First-principles data

r²SCAN gives AlN in the zinc blende structure with magnesium occupying 18.8% of the cation sites and compensating vacancies at 6.25% of the nitrogen sites (stress-free, one quasi-random Al39Mg9N45 cell) (remark: not checked against measurements) a lattice parameter a of 4.458 Å.

r²SCAN gives layered hexagonal (held flat) GaN with Be on 8.33% of the cation sites and Sn on 8.33% of the cation sites (stress-free, one quasi-random Ga40Be4Sn4N48 cell) (remark: not checked against measurements) a lattice parameter a of 3.285 Å and a lattice parameter c of 4.851 Å.